r2SCAN+rVV10 gives the reaction O-H* + AlMe2(OiPr) → O-AlMe(OiPr)* + CH4 (first ligand exchange) on a-SiO2 surface, OH coverage 4.1 nm⁻² (1.45 nm² simulation cell) (remark: one patch of a glass that a learned potential made; the reference surface relaxed to a lower form) a d(H–C) at the TS (bond formed) of 1.56 angstrom, a d(Al–O) at the TS (bond formed) of 1.82 angstrom, a R(O-H) in the transition-state geometry, bond broken of 1.09 angstrom, a R(Al-C) in the transition-state geometry, bond broken of 2.06 angstrom and a lower bound on the imaginary frequency of the transition state of 462 cm-1.

LAK ΔSCF on r2SCAN geometries gives an In atom (with a share of the trapped electrons; neighbours O at 2.11, 2.13, 2.23, 2.31 and 2.38 Å; nearest metal Ga at 2.78 Å; 1.95 Å from the defect) at an O vacancy (charge 0; the missing O was bonded to 2 In and 1 Ga; nearest metals Ga at 1.6 Å, In at 2.0 Å, In at 2.6 Å, In at 2.9 Å and In at 3.7 Å) in In-Ga-O in the amorphous phase (In:Ga at. ratio 3:1) (remark: not checked against measurements; a learned potential made the glass) an In 3d core-level shift (CLS) from the mean In binding energy in the pristine film of -0.33 eV.